Within BLYP, hexagonal YRh2Zn3 in P6/mmm is found to have an E_f of -0.7 eV per atom.
tetragonal Ag2CoAl3 in P4/mmm (keeping the Ir2CoAl3 lattice) was studied in r2SCAN+rVV10, where its theoretical band gap equals 0.0 eV.
Within r2SCAN+rVV10, Hf2Ti2Se5S3 in P1 (remark: doubtful: the gap is so narrow that the bands may be inverted) is found to have an electron effective mass of 0.62 m_0.
Within GGA-PBEsol, hexagonal NbCoAg in P6_3/mmc is found to have an incompressibility of 185 GPa.